Simulation summary

| Formula | System | Functional | Work function φ [eV] | measured |
|---|---|---|---|---|
| (010)-oriented orthorhombic PtSi surface | 3.6 Å film | DFT (PBEsol) | 5.02 | PtSi (Pnma): work function 5.4 eV (300 K) |